Simulation summary

According to DFT (PBEsol), the (010) surface of MgCdHg3Te5 in Imm2 (6.9 Å film) has an electron affinity of 4.07 eV.

According to DFT (r2SCAN), a (100)-oriented tetragonal Rb₄GaI₅ surface in I4 (5.6 Å film) has an electron affinity of 2.16 eV.

According to hybrid DFT (HSE06), the (0001) surface of CdSb2 in P-3m1 (16.4 Å film) has a work function of 5.16 eV.

At the OFR2 level, tetragonal FeCoSn₂ in P4/mmm shows a net magnetic moment of 0.39 μB per atom.

According to SevenNet-0 (machine-learned potential), a neutral Ba monovacancy (V_Ba) (12-fold site) in tetragonal Ba₃Rh₂O₇ in I4/mmm (24-atom cell, from the pure elements) has a formation energy of 6.66 eV.

According to PBEsol+D3(BJ), a (100)-oriented orthorhombic KH₂N surface in P2₁2₁2 (9.2 Å film) has an electron affinity of 1.32 eV.

According to hybrid DFT (HSE06), a (001)-oriented orthorhombic LaPdIn₂ surface in Cmcm (14.9 Å film) has a calculated band gap of 0.00 eV.

According to DFT (r2SCAN), substitutional Ta (Ta_Ag) in hcp silver in P6₃/mmc (1 in 36) has a density of states within about 0.4 eV of the Fermi level of 0.347 states/eV per atom.

According to HISS+SOC, orthorhombic BaMgO₂ in Pnma (remark: doubtful) has a hole mass (harmonic mean over directions) of 1.322 m_e.

At the SevenNet-l3i5 (machine-learned potential) level, a (010)-oriented monoclinic Ca₂PtAu surface in P2₁/m (6.6 Å film) shows a surface energy of 0.62 J/m².

At the PBEsol+DMFT level, trigonal Y₃Co₂ in P3̄m1 shows a largest lasting moment of a d shell in the paramagnet of 0.096 μB, a largest instantaneous moment of a d shell of 1.411 μB and a mass enhancement of the quasiparticles of 1.136.

According to DFT (r2SCAN), a neutral S monovacancy (V_S) (site 2 of 6) in monoclinic MgCd₄HgS₆ in Cm (36-atom cell) has a calculated widest gap near the Fermi level of 1.803 eV and a calculated gap between filled and empty levels of 1.803 eV.

According to hybrid DFT (HSE06), a (100)-oriented tetragonal Cs₂PtF₄Cl₂ surface in I4/mmm (13.9 Å film) has a calculated band gap of 3.70 eV.

According to r²SCAN+D3(BJ), a 2D slab of monoclinic Hf₃ZrSeTe₇ in Cm (2 layers) has a mean distance to the nearest neighbour of 2.825 Å, a height between the outermost atoms of 10.33 Å and a mean spacing of the layers of 6.745 Å.

According to MS-B86bl, hexagonal NbBC in P6̄m2 has a formation energy of -0.20 eV per atom.

According to DFT (r2SCAN), the (100) surface of Zr2Sn in Pnma (8.9 Å film) has a surface energy of 1.68 J/m².

According to DFT (PBEsol), the (11-20) surface of MgHg2Zn2Te5 in R3m (8.9 Å film) has an electron affinity of 3.92 eV.

At the DFT (PBEsol) level, a neutral Mn monovacancy (V_Mn) in tetragonal MnFe₄Co₂Ni in I4/mmm (32-atom cell) shows a density of states within about 0.4 eV of the Fermi level of 1.076 states/eV per atom, a spin polarisation near the Fermi level of -31.47 %, a net spin moment of the cell of 65.4 μB and a largest spin moment on one atom of 2.772 μB.

At the r²SCAN+rVV10 level, neutral antisite Ag on the Ga sublattice (Ag_Ga) (9-fold site) in rhombohedral Ag₆InGa₈ in R3̄ (30-atom cell) (remark: doubtful) shows a density of states within about 0.4 eV of the Fermi level of 0.275 states/eV per atom.

According to DD-PBE0, cubic Cs₆TeSO₈F₂ in F4̄3m has a calculated band gap of 6.56 eV.

According to DFT (PBEsol), a (110)-oriented film of IrPtGe₄ (about 8 Å thick) has a work function of 4.83 eV.

At the WC level, orthorhombic Ag₂In₂GaSn₃ in C222 shows a density of states within about 0.4 eV of the Fermi level of 0.375 states/eV per atom.

At the hybrid DFT (HSE06) level, Ge on the Ga site (Ge_Ga) (12-fold site) in tetragonal HfIrGa₅ in P4/mmm (20% Ge) shows a density of states within about 0.4 eV of the Fermi level of 0.276 states/eV per atom.

According to DFT (PBEsol), a neutral O vacancy (site 4 of 7) in Mg3CdZn3O7 in Cm (28-atom cell, from the pure elements) has a formation energy of 3.08 eV.